First-principles data

With PET-MAD-S 1.6 (machine-learned potential), we obtain for rhombohedral Pb₁₁SiSn₂ (R3m) a formation enthalpy of 0.2 eV atom⁻¹.
With PBEsol, we obtain for tetragonal FeIn₃Mn₂ (P4/mmm) an average DOS within approximately ±0.4 eV of the Fermi level of 0.839 states/eV per atom, a spin polarization near the Fermi level of -30.44 % and a maximum spin magnetic moment on a single atom of 2.939 μB.
Calculations on cubic NbO₆Sr₂Zr (Fm-3m) with HSE06 yield a volume of 14 Å³ per atom.
Calculations on trigonal AgHf₂N₃ (P-3m1) (cell parameters taken from NaHf₂N₃) with PBEsol yield a hole effective mass (harmonic mean over directions) of 0.936 m_0, an elastic modulus C11 of 384.8 GPa, an elastic modulus C12 of 152.2 GPa, an elastic modulus C13 of 98.11 GPa and an elastic modulus C33 of 210.5 GPa.